Computed values

tetragonal intermetallic Mn<sub>3</sub>FePd<sub>12</sub> (space group P4/mmm) by r2SCAN meta-GGA -> mean Bader charge (Mn) 0.96 e, mean Bader charge (Fe) 0.85 e, mean Bader charge (Pd) -0.31 e
orthorhombic intermetallic Sm<sub>2</sub>Tl (space group Pmmn) by r2SCAN meta-GGA -> wavelength (dip in reflectance) 420 nm, reflectance (dip in reflectance) 43 %
orthorhombic intermetallic CaPt<sub>2</sub>Zn<sub>3</sub> (space group Cmcm) by r2SCAN meta-GGA -> unscreened plasma energy of free electrons 3.96 eV, least unscreened plasma energy over polarisations 2.93 eV, lowest plasmon 10.85 eV, plasmonic quality −ε1/ε2 at 633 nm 0.42, sunlight absorbed by an opaque piece 38 %, daylight through a 10 nm film 39 %
cubic intermetallic ScPd<sub>2</sub>Cu (space group Fm-3m) by r2SCAN meta-GGA -> interband ε2 (0.5 eV) 44, interband ε2 (0.75 eV) 23, interband ε2 (1 eV) 16, interband ε2 (1.25 eV) 11, interband ε2 (1.5 eV) 8.2, interband ε2 (2 eV) 12